Q: What does r2SCAN give for tin on the magnesium site in MgMnP in P4/nmm (1 in 8)?
A: The substitution energy E_sub is 2.22 eV.

Task: estimate the PET-OMAD-S (machine-learned potential) result for zinc on the gallium site (8-fold site) in La2Pt4PdGa3 in C222 (1 in 9).
Answer: substitution energy E_sub 0.31 eV

Q: What does r²SCAN+rVV10 give for Cu substituting for Pd (next to 1 Te) in Pd13Te3 in Fd-3m (1 in 26)?
A: The substitution energy E_sub is 0.34 eV.

Task: estimate the r²SCAN+rVV10 result for Ti substituting for Ta in TaWCo9Cu in R3m (1 in 4) (remark: doubtful: it includes the strain energy of another functional's geometry).
Answer: substitution energy E_sub -0.49 eV